compound, space group, system, method, remark, result
nickel disulfide, P21/c, "free-standing 2D crystal, 4 layers", HISS, -, calculated min. direct gap 2.563 eV
ZnAlPS, -, "(11-20) film, about 13 Å thick (on the ordered crystal's own axes), with As for the outermost P", r2SCAN, -, calculated min. direct gap 2.422 eV
Ca4ClIN2 (11-20), R-3m, 9.2 Å film, HSE06, -, calculated min. direct gap 1.901 eV
Po2Rb3Se2Ta, Fmm2, -, SCAN+rVV10, -, calculated min. direct gap 1.684 eV
PdPtSe2Te2 (010), Pc, 6.5 Å film, HSE06, -, calculated min. direct gap 1.499 eV
AsHgSbSr2 (110), Cmc21, 8.8 Å film, HSE06, -, calculated min. direct gap 1.051 eV
Rb2Te5 (001), C2/m, 5.1 Å film, HSE12, -, calculated min. direct gap 1.548 eV
Pt2Se6Sn, P-31m, "free-standing 2D crystal, 1 layer", HSE06+D3, -, calculated min. direct gap 2.498 eV; direction-averaged hole mass mh (harmonic mean) 0.514 m0
HfTe4Ti (110), Imma, 5.5 Å film, HSE06, -, calculated min. direct gap 1.168 eV
LiO2RbZn (100), I-4m2, 7.0 Å film, HSE06, -, calculated min. direct gap 3.145 eV
IrPTe (001), P213, 15.1 Å film, HSE06, -, calculated min. direct gap 0.960 eV
Cl2H2MgO, Pnma, -, N12-SX, -, calculated min. direct gap 7.059 eV
Br2Cl3Tl5 (010), C2/m, 8.8 Å film, HSE06, -, calculated min. direct gap 3.769 eV
Ba2SnTe3, P-3m1, -, HSE06, -, calculated min. direct gap 1.955 eV
S2SnZn, Cm, -, MS-PBEl, -, calculated min. direct gap 2.085 eV
MgLa2SiO6, I4/m, "(100) surface, 8.0 Å film", HSE06, -, calculated min. direct gap 5.464 eV
Ba2PI, R-3m, -, HSE06, -, calculated min. direct gap 2.006 eV
Ge3SSeTe (010), Cm, 9.9 Å film, HSEsol, -, calculated min. direct gap 1.082 eV
Ac2SiBr2, P-3m1, "sheet, 1 layer", HISS, -, calculated min. direct gap 1.074 eV
Hg2Zn2SeTe3, P3m1, -, HSE06, -, calculated min. direct gap 0.318 eV; direction-averaged hole mass mh (harmonic mean) 0.148 m0
Ba2SnZn (010), P21/m, 7.2 Å film, HSE06, doubtful: the gap is so narrow that the bands may be crossed or inverted, calculated min. direct gap 0.152 eV
BeSe4Zn3 (11-20), R3m, 9.7 Å film, PBEsol, -, calculated min. direct gap 2.105 eV
Rb3K2AgSb2, R-3m, -, AM05, -, calculated min. direct gap 0.961 eV
AlInSe2 (010), C2/c, 12.1 Å film, HSE06, -, calculated min. direct gap 1.141 eV